HISS run on GaIn4P2As3 [C2], (100) facet, 4.7 Å film (remark: doubtful: it includes the strain energy of another functional's geometry) finished: surface energy σ = 1.1 J m-2
HISS run on LiRbBr2 [P4/nmm], (001) facet, 9.6 Å film (remark: doubtful: it includes the strain energy of another functional's geometry) finished: surface energy σ = 0.1 J m-2
HSE run on Ta2SnO6 [C2/m], (110) surface, 3.5 Å film (remark: doubtful: the cell's symmetry or starting geometry may have kept it from a lower structure) finished: surface energy σ = 0.6 J m-2
HSE12s run on TlCsF2 [C2/m], (001) facet, 10.8 Å film (remark: doubtful: it includes the strain energy of another functional's geometry) finished: surface energy σ = 0.3 J m-2
PET-OMAD-S (machine-learned potential) run on Pt2Au3 [R-3m], (10-11) surface, 4.9 Å film finished: surface energy σ = 1.4 J m-2
PET-MAD-S 1.6 (machine-learned potential) run on tungsten diarsenide [C2/m], (010) facet, 8.2 Å film finished: surface energy σ = 1.6 J m-2
GGA-PBEsol run on SnSr2 [Pnma], (001) facet, 20.0 Å film finished: surface energy σ = 0.6 J m-2
vdW-DF3-opt2 run on Ga3In2P5 [I-4m2], (100) facet, 7.9 Å film (remark: doubtful: it includes the strain energy of another functional's geometry) finished: surface energy σ = 0.8 J m-2
HSE run on Ca2PtAu [P4/mmm], (110) surface, 12.4 Å film (remark: doubtful: it includes the strain energy of another functional's geometry) finished: surface energy σ = 0.7 J m-2
GGA-PBEsol run on Co4Fe3 [I4/mmm], (001) facet, 9.8 Å film finished: surface energy σ = 2.7 J m-2
r²SCAN run on InAg8Au2 [C2/m], (110) facet, 7.9 Å film finished: surface energy σ = 1.0 J m-2
r²SCAN run on Nb10Ti [C2/m], (001) facet, 18.5 Å film finished: surface energy σ = 2.5 J m-2
r²SCAN run on Ca4AuSnN2 [Amm2], (010) surface, 3.5 Å film (remark: doubtful: the cells may differ in a second way, such as a distortion that only some of them made, so their differences needn't come from the stated change) finished: surface energy σ = 0.9 J m-2
GGA-PBEsol run on Ni2Co [Immm], (001) facet, 3.7 Å film finished: surface energy σ = 2.8 J m-2
HSE run on ZnCd4S4Te [Imm2], (100) facet, 8.3 Å film finished: surface energy σ = 0.3 J m-2
r2SCAN+SOC run on cesium hexafluoroaurate(V) [R-3], (11-20) facet, 8.0 Å film (remark: doubtful: it includes the strain energy of another functional's geometry) finished: surface energy σ = 0.1 J m-2